vysotskite (PdS), molybdenum incorporated on the palladium sublattice (Mo_Pd) (site 3 of 3), 1 in 16 by PET-OMat-S (machine-learned potential) -> ΔE_sub 1.15 eV
Mo4Ni3 (No. 65), manganese incorporated on the molybdenum sublattice (Mn_Mo) (15-fold site), 1 in 16 by r²SCAN -> ΔE_sub -0.32 eV